{"formula": "reaction NiCl2(g) + SiH2Cl2(g) → Ni(SiHCl2)Cl(g) + HCl(g)", "xc": "PBE0-D3(BJ)//ωB97X-D3(BJ)", "remark": "not checked against measurements; an atom bridges the metal and another atom in the product", "298 K reaction enthalpy [kJ mol⁻¹]": 96.7}
{"formula": "gas-phase silylation Cu(dmap)2 + SiH2Cl2 → Cu(SiHCl2)(dmap) + Hdmap", "case": "Hdmap: 1-dimethylamino-2-propanol, dmap: 1-dimethylamino-2-propoxide", "xc": "PBE0-D3(BJ)//ωB97X-D3(BJ)", "remark": "not checked against measurements", "298 K reaction enthalpy [kJ mol⁻¹]": 73.1}
{"formula": "gas-phase conversion of NbH3Cl2 to NbH4Cl via protonolysis by H2 with release of HCl", "xc": "r²SCAN-D4//ωB97X-D3(BJ)", "remark": "the same calculation in ωB97M-V missed its lab check on transition metals' reaction enthalpies", "298 K reaction enthalpy [kJ mol⁻¹]": 210.1}
{"formula": "gas-phase ligand-exchange reaction ZrH3Cl + AlH3 → ZrH4 + AlH2Cl", "xc": "PW6B95-D3(BJ)//ωB97X-D3(BJ)", "remark": "not checked against measurements", "298 K reaction enthalpy [kJ mol⁻¹]": 62.1}